Calculated properties

We ran PBEsol on HSE06 geometries on Mn_Si in 3C-SiC (3C polytype, charge -2, spin 5/2, about Td symmetry, nucleus: C with 4 Si at 1.87 to 1.90 Å, 4.78 Å from the atom with the most spin, mean of 12 alike) and found that its A_iso(¹³C) is 4.30 MHz, its axial component b of the carbon-13 hyperfine tensor (A∥ = a + 2b) is 0.25 MHz and its local spin population from Voronoi analysis is 0.010 electrons.

When Zr_C in diamond (C) (charge -1, spin 1/2, about D2d symmetry, nucleus: C with 4 C at 1.53 to 1.55 Å, 4.38 Å from the atom with the most spin, mean of 8 alike) is calculated with PBEsol on HSE06 geometries, the A_iso(¹³C) is 10.1 MHz, the axial component b of the carbon-13 hyperfine tensor (A∥ = a + 2b) is 0.28 MHz and the local spin population from Voronoi analysis is 0.003 electrons.